thortveitite-type scandium pyrogermanate (C2/m, monoclinic), +3% biaxial strain in the (100) plane | DFT-HSE06 | calculated Eg: 5.93 eV
B6MgY2 (P6/mmm, hexagonal) | DFT-HSE06 | calculated Eg: 0.00 eV
Mg2Zn2OTe3 (Cm) | r²SCAN+D3(BJ)-ATM | calculated Eg: 0.38 eV
AlAsGaN (P-4m2, tetragonal) | DFT-r2SCAN | calculated Eg: 0.00 eV